Calculated properties

Crystal; System; Functional; Remark; Largest antiparallel atomic moment, magnitude in the PAW sphere [μB]; Largest absolute atomic moment inside the PAW augmentation sphere [μB]
one HF molecule on free-standing graphene with a six-atom hole (one ring); dissociated and chemisorbed; HSE06-D3(BJ) on r²SCAN+rVV10 geometries; one such state, which may not be the lowest; 0.57; 0.58
one NH3 molecule on free-standing monolayer 1H-MoS2 with a vacancy of one Mo and all its six S neighbours; at the transition state for passing through; RPBE-D3(0) on r²SCAN+rVV10 geometries; "the gas bonds to the opening on its way, and may stay there; the molecule can also react with the sheet"; 0.32; 0.41